{"formula": "film of Ti5Si4 (001) on BPO4 (100)", "xc": "r2SCAN+rVV10 with HSE06 band edges", "remark": "this method failed a lab check: a barrier's change between two metals on one substrate", "n-SBH [eV]": 3.90, "p-SBH [eV]": 5.73}
{"formula": "O-terminated diamond (111) with a LaB6 overlayer", "xc": "r2SCAN with HSE06 band edges", "remark": "this method failed its lab check", "n-SBH [eV]": 2.71, "p-SBH [eV]": 2.58}